Calculated properties

DFT-r2SCAN gives RbAu(SeO$_{4}$)$_{2}$ (space group C2/m, #12) a m*$_{DOS}$,e of 5.79 m_0, a density of states effective mass of holes m$_{dh}$ of 12.03 m_0, a minimum energy separation to the next conduction band for states near the CBM of 2.65 eV, a m*$_{e}$ along the lightest axis of 0.74 m_0, a maximum directional electron effective mass of 39.04 m_0 and an energy separation between the CBM and the opposite-spin conduction band edge of 0.00 eV.